First-principles data

We ran RPA@r2SCAN on Ti$_{3}$InN (space group #221) and found that its formation energy per atom is -0.88 eV/atom.
We ran HSE06 hybrid DFT on Pd6SeS (space group Amm2) (1 + 1 superlattice) and found that its formation energy per atom is -0.37 eV/atom.
We ran BEEF-vdW on ZnCdTi2O6 (space group R3, rhombohedral) (1 + 1 superlattice) and found that its formation energy per atom is -2.34 eV/atom.
We ran HSE06 hybrid DFT on Pd$_{2}$CuNiIn$_{4}$Bi$_{2}$ (space group #156) (superlattice period 1 + 1) (remark: doubtful: it includes the strain energy of another functional's geometry) and found that its formation energy per atom is -0.24 eV/atom.
When Cr$_{2}$Ir$_{2}$CoNi (space group #2) (superlattice period 2 + 2) is calculated with DFT (PBEsol), the formation energy per atom is -0.15 eV/atom.
We ran DFT-LDA on CoMoAs$_{2}$ (space group #194) (remark: doubtful: it includes the strain energy of another functional's geometry) and found that its formation energy per atom is -0.36 eV/atom.
When Cd$_{2}$MgSe$_{2}$Te (space group #44) is calculated with r2SCAN meta-GGA, the formation energy per atom is -0.88 eV/atom.
We ran HSE06 hybrid DFT on RbCuC2 (space group P42/mmc) and found that its formation energy per atom is 0.23 eV/atom.
When In8TeSeS2 (space group Pmm2, orthorhombic) (1 + 1 superlattice) is calculated with DFT (PBEsol), the formation energy per atom is -0.26 eV/atom.
We ran HSE06 hybrid DFT on FeCo$_{2}$Zn (space group #225) (remark: doubtful: it includes the strain energy of another functional's geometry) and found that its formation energy per atom is -0.06 eV/atom.
When CaLaCuSe3 (space group P21/m) is calculated with LAK (remark: doubtful: it includes the strain energy of another functional's geometry), the formation energy per atom is -1.68 eV/atom.
When Sc$_{4}$Ir$_{2}$CoNi (space group #166) (superlattice period 1 + 1) is calculated with r2SCAN meta-GGA, the formation energy per atom is -0.78 eV/atom.